Within PET-OMat-S (machine-learned potential), LiMnBi2 (space group P4/nmm) (remark: not the ground state; without LO-TO splitting) is found to have a highest phonon wavenumber at q = 0 (without LO–TO splitting) of 195 cm⁻¹.

Hf8C3N3 (space group C2/m) (C2/m chemical order, 67% hetero-pairs) was studied in SevenNet-0 (machine-learned potential), where its total energy with respect to the C2/m configuration with 33% unlike-atom pairs equals -17.21 meV/atom.

MoW2N3 (space group I4/mmm) was studied in MACE-MPA-0 (machine-learned potential), where its E_f equals -0.1 eV/atom.

Within PBE0, ordered Sr0.5Ca0.5HfO3 (space group P4/mmm) (P = 3 GPa) is found to have a theoretical band gap of 6.0 eV.

Within PBEsol+D3(BJ), ordered AlP0.2As0.8 (space group R3m) is found to have an E_f of -0.4 eV/atom.

Ru2CoSn (space group Pm-3m) was studied in PBEsol, where its E_f equals 0.2 eV/atom.

Within PBE, Mg5Mn12Ga12 (space group I-43m) is found to have a maximum local spin moment of 3.130 μB.

Within AM05, ordered Hf0.125Ti0.875Si (space group Fmmm) (remark: doubtful: it includes the strain energy of another functional's geometry) is found to have an E_f of -0.6 eV/atom.

A nanosheet of VSnTe4 was studied in PBE (remark: doubtful: it includes the strain energy of another functional's geometry), where its E_f equals -0.2 eV/atom.

Within PET-OMAD-S+D3(BJ) (machine-learned potential), ZrPtS4 (space group C2/m) (-1.6% [001] uniaxial strain) is found to have a V/N of 18 Å³/atom.

Within r2SCAN+rVV10, Sr2BiVO6 (space group P4/mmm) (remark: not the ground state) is found to have a D(E) averaged from about 0.2 eV below to about 0.2 eV above EF of 0.077 states/eV per atom, a spin polarisation near the Fermi level of 39.20 % and a maximum local spin moment of 0.943 μB.

In2V2O3S3 (space group C2) ((100)-layered antiferromagnetic order) was studied in PBE+U (remark: doubtful: it includes the strain energy of another functional's geometry), where its ΔE with respect to the FM-initialized state equals -9.34 meV per V atom.

Within PET-MAD-S 1.6 (machine-learned potential), ordered In0.75Al0.25P0.75Sb0.25 (space group Amm2) (remark: without LO-TO splitting) is found to have a highest phonon wavenumber at q = 0 (without LO–TO splitting) of 402 cm⁻¹.

A nanosheet of InSe was studied in HSE06@PBE, where its E_vac − E_VBM equals 6.4 eV.

Within PET-OMAD-S (machine-learned potential), ordered GaP0.4As0.4Sb0.2 (space group R3m) ((0001) biaxial strain, ε = +3%) is found to have a strain energy Es of 16.70 meV/atom and a half-trace of the in-plane stress tensor (compression negative) of 3.724 GPa.

WReTe4 (space group P-6m2) was studied in vdW-DF-cx (remark: doubtful: it includes the strain energy of another functional's geometry), where its E_f equals 0.2 eV/atom.

Mg7SeTe6 (space group R-3m) was studied in PBE, where its V/N equals 26 Å³/atom.

Within LDA, a sheet of Mo3SnTe8 is found to have a D(E) averaged from about 0.2 eV below to about 0.2 eV above EF of 0.454 states/eV per atom.

Ca4ZnO5 (space group I4/mmm) was studied in WC, where its theoretical band gap equals 2.5 eV.

Within LDA, Ga4Al2P3As3 (space group P3m1) (+1% uniaxial strain along [11-20], other dimensions held) is found to have a theoretical Eg (direct) of 0.646 eV.

Within PBE, FeCoB (space group Pbcm) (+0.75% [001] uniaxial strain) is found to have a longest B bond length in the first coordination shell of 2.179 Å and an average transverse strain of -0.222 %.

Within PBEsol, a nanosheet of TiSnSSe3 is found to have an electron work function of 5.8 eV.

Cu2InAlO4 (space group P-3m1) was studied in HSE06, where its theoretical Eg (direct) equals 2.800 eV.

ScB2N3 (space group R32) was studied in r2SCAN+D3(BJ), where its mass density equals 2.653 g/cm³, its avg. NN distance rNN equals 1.547 Å, its cell parameter a equals 4.562 Å, its unit-cell edge length c equals 22.62 Å and its mean distance d_avg of the 3 nearest atoms from the Sc site equals 1.917 Å.

Within PBEsol, MgAg6Cl8 (space group Fm-3m) ((110) biaxial strain, ε = +1.6%) is found to have a V/N of 22 Å³/atom.

Within PBE, GaAlO3 (space group R3c) (-1% [0001] uniaxial strain) is found to have a cell parameter a of 4.949 Å, a unit-cell edge length c of 13.21 Å, a mass density of 5.143 g/cm³, an avg. NN distance rNN of 1.900 Å, a minimum first-shell distance around O of 1.891 Å and a longest O bond length in the first coordination shell of 2.115 Å.

Within PBE, Hf9Mn4P (space group P6_3/mmc) is found to have a cell parameter a of 8.384 Å and a unit-cell edge length c of 8.341 Å.

La3Sc (space group Imm2) was studied in r2SCAN, where its mean carrier speed at the Fermi energy equals 1.934 10⁵ m/s.

Within PBE, ordered Ba0.5Sr0.5TiO3 (space group P4/mmm) ((100) biaxial strain, ε = +1.2%) is found to have an electron effective mass of 0.61 m_0.

PbTi2SnO6 (space group P4/mmm) was studied in MACE-MPA-0 (machine-learned potential) (remark: without LO-TO splitting), where its highest phonon wavenumber at q = 0 (without LO–TO splitting) equals 645 cm⁻¹.

NbMoReWS8 (space group Pmm2) (-2% biaxial strain in the (010) plane) was studied in LDA, where its D(E) averaged from about 0.4 eV below to about 0.4 eV above EF equals 0.378 states/eV per atom, its strain energy Es equals 10.50 meV/atom and its half-trace of the in-plane stress tensor (compression negative) equals -5.220 GPa.

ordered Ge0.1875Si0.8125 (space group Pm) ((001) biaxial strain, ε = +1.5%) was studied in PBEsol (remark: doubtful), where its electron effective mass equals 0.27 m_0.